{"formula": "orthorhombic platinum monogermanide", "case": "+2.25% shear strain between [001] and [010]", "xc": "DFT (PBE)", "density of states within about 0.2 eV of the Fermi level [states/eV per atom]": 0.248}
{"formula": "titanium chromium nitride Ti3Cr2N5", "sg": "C2/m", "case": "+1.6% biaxial strain in the (010) plane", "xc": "DFT (PBEsol)", "net moment [μB/atom]": 0.4}
{"formula": "scandium ruthenium copper carbide Sc2Ru3Cu3C2", "sg": "P4mm", "xc": "DFT (PBE)", "density [g/cm³]": 7.591, "mean distance to the nearest neighbour [Å]": 2.142, "lattice constant a [Å]": 4.048, "lattice constant c [Å]": 8.112}
{"formula": "cadmium zinc oxide CdZn3O4", "sg": "Cm", "case": "+1.2% biaxial strain in the (001) plane", "xc": "DFT (PBEsol)", "longest distance from Zn to its first shell of neighbours [Å]": 2.026, "strain normal to the (001) plane [%]": -1.552}